Simulation summary

According to r²SCAN, tetragonal KAuF4 (I4/mcm) has a bulk modulus B of 28 GPa.

According to r²SCAN, the Mössbauer signal from 99Ru nuclei in orthorhombic La2Ru3Ga5 (Ibam) has an average isomer shift relative to Ru metal of -0.38 mm/s.

According to r²SCAN, hexagonal Dy3BeCrS7 (P63) has a bulk modulus B of 62 GPa.

At the r²SCAN level, tetragonal Ti3Sn (I4/mmm) shows an ε2^inter(0.5 eV) of 50, an ε2^inter(0.75 eV) of 41, an ε2^inter(1 eV) of 37, an ε2^inter(1.25 eV) of 33, an ε2^inter(1.5 eV) of 28 and an ε2^inter(2 eV) of 23.

At the r²SCAN level, tetragonal La2Ir4ZnP3 (P-4m2) shows an E_f of -1.00 eV per atom.

According to r2SCAN+rVV10, monoclinic Rb3Ce2MgS6 (C2/m) has a site-projected magnetic moment of Ce of 0.56 Bohr magnetons.

At the r²SCAN level, tetragonal MgZr4Ir5 (P4/mmm) shows a N(EF) with SOC of 0.56 per eV per atom and a cohesive energy with SOC of 6.42 eV per atom.

At the r2SCAN+rVV10 level, tetragonal RbBa4P3O (I4/mcm) shows a ΔE_hull of 0.0 meV per atom, an E_coh per atom of 4.10 eV per atom and a volumetric mass density of 4.63 g/cm³.

At the r²SCAN level, cubic Hf6Ru7Ga16 (Fm-3m) shows an average Hf Bader charge of 1.51 e, an average Ru Bader charge of -1.12 e and an average Ga Bader charge of -0.07 e.

According to r²SCAN, tetragonal La6MgGa (I4/mmm) has a mean atoms-in-molecules (AIM) basin volume for La of 34.9 Å3, a mean atoms-in-molecules (AIM) basin volume for Mg of 26.0 Å3 and a mean atoms-in-molecules (AIM) basin volume for Ga of 35.3 Å3.

According to r2SCAN+rVV10, triclinic C11H11NO3S (P-1) has a calculated energy gap of 3.72 eV.

At the r²SCAN level, tetragonal TiV5Pd2 (P-4m2) shows a volume scaling exponent of the magnetic moment of 5.86 and a hydrostatic bulk modulus of 165 GPa.